DFT results

compound	case	method	remark	result
HCl-treated bixbyite Y₂O₃(111) (bare before treatment, 9.3 HCl/nm² adsorbed)	1.94 nm² cell	r2SCAN+rVV10	a rebuilt layer, which a real surface needn't reach; from a provisional projection	avg. ICOHP (Y–O back bonds, intact), before modification, surface Y binding 3 added Cl -3.83 eV; post-modification mean ICOHP of surviving back bonds to O at surface Y bonded to 3 added Cl -3.50 eV
SrO-terminated tetragonal SrTiO₃ (001), bare before modification, with 9.9 O/nm² substituted by 2 F each	1.21 nm² cell	r2SCAN+rVV10	a rebuilt layer, which a real surface needn't reach; from a provisional projection	avg. ICOHP (Sr–O back bonds, intact), before modification, surface Sr binding 1 added F -0.55 eV; post-modification mean ICOHP of surviving back bonds to O at surface Sr bonded to 1 added F -0.54 eV